Simulation summary

The reaction Si-O + H2S → Si-SH + H-O of one molecule with one Si-O bond in SiO2 glass with six Si atoms per OH group (represented by Si36O75H6) (single 1.61 Å bond picked for low TS energy, attacked Si 4-fold coordinated by O, leaving O 2-fold coordinated by Si, bond angle at that O 140°) was studied in r2SCAN+rVV10 (remark: the glass is a bond-switching model), where its ZPVE contribution to the reactant-complex energy (w.r.t. the infinitely separated molecule and glass) equals 0.04 eV and its reaction-energy zero-point correction ΔZPE (free gas and pristine glass as reference) equals 0.13 eV.

Within r2SCAN+rVV10, the reaction Na-O + H2 → Na-H + H-O of one molecule with one Na-O bond in Na2Si2O5 glass (one representative site: d(Na–O) = 2.23 Å, attacked Na neighbors 5 O, leaving O neighbors 1 Si + 3 Na, ∠Na–O–X = 97°, 97°, 134° from this bond) (remark: a learned potential made the glass) is found to have a ZPVE contribution to the reactant-complex energy (w.r.t. the infinitely separated molecule and glass) of 0.13 eV.